Computed values

Crystal  Case  Method  Remark  Specific resistance added to the clean boundary's [fΩ m²]  Specific resistance [fΩ m²]  Mean electron reflection probability [%]  Landauer conductance per area [×10¹⁵ S/m²]
F impurity in a Σ3 [1-10](112) symmetric tilt boundary of FCC Ir  substituting for Ir, 1.38 solute atoms per nm²  LAK + Landauer transport  the same calculation in r2SCAN missed its lab check on pure metals' clean boundaries; may not be converged  0.071  0.675  56.9  0.8439
Ru at the Σ3 (112)[1-10] symmetric tilt grain boundary (coherent twin) in bcc W  substituting for W, 1.36 solute atoms per nm²  PBEsol + Landauer transport  the same calculation in r2SCAN missed its lab check on pure metals' clean boundaries; the functionals differ widely on the added resistance; may not be converged  0.001  0.965  47.1  0.4878